According to HSE06-D3(BJ)//r²SCAN+rVV10, the etch reaction YF3(s) + 3 HCl(g) → YCl3(g) + 3 HF(g) of bulk YF3 in Pnma (remark: only r2SCAN+rVV10 has a lab check's verdict) has an energy change of the overall reaction per etched atom of 4.44 eV.
At the r²SCAN+rVV10 level, the etch reaction AlF3(s) + 2 HCl(g) → AlFCl2(g) + 2 HF(g) of periodic bulk crystal of AlF3 in R-3c shows an energy change of the overall reaction per etched atom of 3.87 eV.
At the rev-vdW-DF2//r²SCAN+rVV10 level, the etch reaction Ru(s) + 5 CO(g) → Ru(CO)5(g) of Ru bulk in P63/mmc (remark: only r2SCAN+rVV10 has a lab check's verdict) shows an energy change of the overall reaction per etched atom of -3.42 eV.
At the RPBE//r²SCAN+rVV10 level, the reaction Hf* + 4 Cl* + 3 HCOOH(g) → Hf vacancy + HfCl(HCOO)3(g) + 3 HCl(g) at a top Hf atom (originally bonded to 4 O and 3 Cl) on chlorinated m-HfO2(-111), Cl areal density 9.2 × 10¹⁴ cm⁻² (1.31 nm^2 surface supercell) (remark: r2SCAN+rVV10 missed its lab check on which materials etch; includes the strain of a crowded layer; may include a rearrangement of the surface) shows an energy change of the overall reaction per etched atom of -1.85 eV.
At the ωB97M-V//r²SCAN+rVV10 level, the etch reaction ZrF4(s) + 3 HCOOH(g) → ZrF(HCOO)3(g) + 3 HF(g) of periodic bulk crystal of ZrF4 in C2/c (remark: only r2SCAN+rVV10 has a lab check's verdict) shows an energy change of the overall reaction per etched atom of 3.08 eV.
At the r²SCAN+rVV10 level, the etch reaction 1/2 Al2O3(s) + 3 CH3COOH(g) → Al(CH3COO)3(g) + 1.5 H2O(g) of periodic bulk crystal of Al2O3 in R-3c shows an energy change of the overall reaction per etched atom of 0.47 eV.
According to RPBE//r²SCAN+rVV10, the reaction Sc* + 3 F* + 2 Al(CH3)3(g) → Sc vacancy + ScF(CH3)2(g) + 2 AlF(CH3)2(g) at a top Sc atom (originally bonded to 5 F) on ScF3(100) (5-fold-coordinated site) (1.62 nm^2 surface supercell) (remark: r2SCAN+rVV10 missed its lab check on which materials etch; the vacancy's form may be peculiar to r2SCAN+rVV10) has an energy change of the overall reaction per etched atom of 5.74 eV.
According to ωB97M-V//r²SCAN+rVV10, the reaction Cu* + I* + CO(g) → Cu vacancy + CuI(CO)(g) at a top Cu atom (originally bonded to 3 I) on CuI(110) slab (1.52 nm^2 surface supercell) (remark: not checked against measurements; includes a rearrangement of the surface; the vacancy's form may be peculiar to r2SCAN+rVV10) has an energy change of the overall reaction per etched atom of 2.51 eV.
At the RPBE//r²SCAN+rVV10 level, the reaction In* + 3 HCl(g) + CO(g) → In vacancy holding 3 H + InCl3(CO)(g) at a top In atom (originally bonded to 5 O) on bare bixbyite In2O3(111) (1.78 nm² cell) (remark: not checked against measurements; the last uptake includes an O atom's return to its site) shows an energy change of the overall reaction per etched atom of -1.70 eV.
According to HSE06-D3(BJ)//r²SCAN+rVV10, the etch reaction 1/2 La2O3(s) + 3 HCl(g) + PEt3(g) → LaCl3(PEt3)(g) + 1.5 H2O(g) of periodic bulk crystal of La2O3 in P-3m1 (remark: only r2SCAN+rVV10 has a lab check's verdict) has an energy change of the overall reaction per etched atom of -0.85 eV.
According to ωB97M-V//r²SCAN+rVV10, the reaction La* + 3 F* + 3 SiCl4(g) → La vacancy + LaCl3(g) + 3 SiFCl3(g) at a top La atom (originally bonded to 9 F) on LaF3(0001) (1.33 nm² cell) (remark: r2SCAN+rVV10 missed its lab check on which materials etch) has an energy change of the overall reaction per etched atom of 5.08 eV.
At the r²SCAN+rVV10 level, the reaction Ga* + 3 F* + H2O(g) → Ga vacancy + GaF2(OH)(g) + HF(g) at a top Ga atom (originally bonded to 3 F and 2 O) on fluorinated β-Ga2O3(010) with 11.6 F/nm² (1.37 nm^2 surface supercell) (remark: this method missed its lab check on which materials etch; the surface is metastable, as it has a lower form) shows an energy change of the overall reaction per etched atom of 5.14 eV.
According to ωB97M-V//r²SCAN+rVV10, the reaction La* + 3 Cl* + CH3COOH(g) → La vacancy + LaCl2(CH3COO)(g) + HCl(g) at a top La atom (originally bonded to 8 Cl) on LaCl3(10-10) slab (1.96 nm^2 surface supercell) (remark: r2SCAN+rVV10 missed its lab check on which materials etch) has an energy change of the overall reaction per etched atom of 5.09 eV.
At the ωB97M-V//r²SCAN+rVV10 level, the etch reaction GaF3(s) + 2 NH3(g) → GaF3(NH3)2(g) of periodic bulk crystal of GaF3 in R-3c (remark: only r2SCAN+rVV10 has a lab check's verdict) shows an energy change of the overall reaction per etched atom of 0.14 eV.
According to rev-vdW-DF2//r²SCAN+rVV10, the reaction Zr* + 4 F* + 3 Hacac(g) → Zr vacancy + ZrF(acac)3(g) + 3 HF(g) at a top Zr atom (originally bonded to 6 F) on β-ZrF4 (-111) surface (1.80 nm^2 surface supercell) (remark: r2SCAN+rVV10 missed its lab check on which materials etch) has an energy change of the overall reaction per etched atom of 2.12 eV.
At the r²SCAN+rVV10 level, the etch reaction InF3(s) + 2 H(Me2amd)(g) → InF(Me2amd)2(g) + 2 HF(g) (Me2amd = N,N'-dimethylacetamidinate) of bulk InF3 in R-3c shows an energy change of the overall reaction per etched atom of 2.82 eV.